DFT results

PBEsol run on (201)-oriented PtGe3O8 surface in P-421m, tetragonal finished: specific surface energy = 1.30 J/m2